r2SCAN+rVV10 gives Zn_Si (next to 1 Ir, 1 Si and 7 Y) in Y₂IrSi₂ (C2/m, #12) (1 in every 12 substituted) (remark: doubtful: the average over energy may be far from the value at the Fermi level itself, and can even change the other way) a mean density of states in a window of roughly ±0.4 eV centred on EF of 0.535 states/eV per atom.

r²SCAN gives Co₃Ir₃Cu₂Al₆ (Pm, #6) a mean density of states in a window of roughly ±0.4 eV centred on EF of 0.528 states/eV per atom, an electron spin polarization in an energy window around EF of -24.74 % and a highest spin moment of any atom of 2.126 μ_B.

optPBE-vdW predicts that Ge substituting for Sn in Ba4LaSn3O12 (Im-3m) (1 in 6) has a mean density of states in a window of roughly ±0.4 eV centred on EF of 0.576 states/eV per atom.

GGA-PBEsol predicts that neutral Sc_Mg in MgScTiS₄ (Imma, #74) (28-site supercell) has a mean density of states in a window of roughly ±0.4 eV centred on EF of 0.456 states/eV per atom, an electron spin polarization in an energy window around EF of 29.49 %, a cell spin magnetic moment of 3.786 μ_B and a highest spin moment of any atom of 0.660 μ_B.

HSEsol gives AuCu₂GeTe₄ (I-42m, #121) a mean density of states in a window of roughly ±0.4 eV centred on EF of 0.378 states/eV per atom.

GGA-PBEsol gives In_Si in TiNb₂Si₂ (P4/mbm, #127) (1 in every 12 substituted) a mean density of states in a window of roughly ±0.4 eV centred on EF of 0.375 states/eV per atom.

HSE06 gives a neutral Zr-on-Pt antisite (next to 4 Mg and 4 Zr) in Mg2ZrPt3 (P-3m1) (36-atom cell) a mean density of states in a window of roughly ±0.4 eV centred on EF of 0.481 states/eV per atom.

vdW-DF2 gives Zr_Sc (14-fold site) in Mg₅Sc₃ (Cmmm, #65) (1 in every 12 substituted) a mean density of states in a window of roughly ±0.4 eV centred on EF of 0.907 states/eV per atom.

optPBE-vdW predicts that neutral V_Zr (next to 6 Al, 7 Ni and 1 Pd) in Zr₂PdNi₃Al₂ (P3m1, #156) (32-site supercell) has a mean density of states in a window of roughly ±0.4 eV centred on EF of 0.660 states/eV per atom.

GGA-PBEsol gives Ru_Fe in Fe₂PtNi (I4/mmm, #139) (1 in every 16 substituted) a mean density of states in a window of roughly ±0.4 eV centred on EF of 0.836 states/eV per atom, an electron spin polarization in an energy window around EF of -17.53 % and a highest spin moment of any atom of 2.861 μ_B.

HSE06+D3(BJ) gives P_S (site 4 of 4) in TaWV₂S₈ (P-6m2, #187) (1 in every 24 substituted) (remark: doubtful: the run may have ended in a false, metastable or unconverged electronic or spin state) a mean density of states in a window of roughly ±0.4 eV centred on EF of 0.224 states/eV per atom, an electron spin polarization in an energy window around EF of 3.86 % and a cell spin magnetic moment of 6.026 μ_B.

TM predicts that La₂Y₂LuP₅ (C2/m, #12) has a mean density of states in a window of roughly ±0.4 eV centred on EF of 0.129 states/eV per atom.

r2SCAN+SOC predicts that Ag₄Zn₂Ga₅ (C2/m, #12) has a mean density of states in a window of roughly ±0.4 eV centred on EF of 0.297 states/eV per atom.

HISS gives Zr₃Ga₅ (Cmcm, #63) a mean density of states in a window of roughly ±0.4 eV centred on EF of 0.300 states/eV per atom.

r2SCAN+SOC predicts that neutral V_P in BaPd₈P₂ (C2/m, #12) (33-site supercell) has a mean density of states in a window of roughly ±0.4 eV centred on EF of 0.489 states/eV per atom.

r2SCAN+SOC gives Hf_Y in YScIr (P31m, #157) (1 in every 9 substituted) a mean density of states in a window of roughly ±0.4 eV centred on EF of 0.875 states/eV per atom.

LDA predicts that neutral Ga_Ag in Ag₃GaBi₃S₈ (R-3m, #166) (30-site supercell) has a mean density of states in a window of roughly ±0.4 eV centred on EF of 0.125 states/eV per atom.

r²SCAN gives orthorhombic Co₂Si a mean density of states in a window of roughly ±0.4 eV centred on EF of 0.665 states/eV per atom, an electron spin polarization in an energy window around EF of -31.51 % and a highest spin moment of any atom of 1.071 μ_B.

r²SCAN gives Bi_Sb in anti-Th3P4-type Y₄Sb₃ (1 in every 12 substituted) a mean density of states in a window of roughly ±0.4 eV centred on EF of 0.881 states/eV per atom.

GGA-PBEsol gives Mn_Cu in Ti₃Ru₂Cu (P4/mmm, #123) (1 in every 4 substituted) a mean density of states in a window of roughly ±0.4 eV centred on EF of 0.603 states/eV per atom.

HSE12 predicts that Cd substituting for In (site 1 of 3) in In3Ga3P2Sb4 (Cm) (1 in 9) has a mean density of states in a window of roughly ±0.4 eV centred on EF of 0.115 states/eV per atom.

GGA-PBEsol predicts that neutral V_Co in RhCoP (P4/nmm, #129) (24-site supercell) has a mean density of states in a window of roughly ±0.4 eV centred on EF of 0.816 states/eV per atom.

HSE06 gives Hf_Ti in TiV₅ (C2/m, #12) (1 in every 4 substituted) a mean density of states in a window of roughly ±0.4 eV centred on EF of 0.907 states/eV per atom.

r2SCAN+SOC predicts that neutral Agᵢ in LaYAgZn (P4mm, #99) (32-site supercell) has a mean density of states in a window of roughly ±0.4 eV centred on EF of 0.798 states/eV per atom.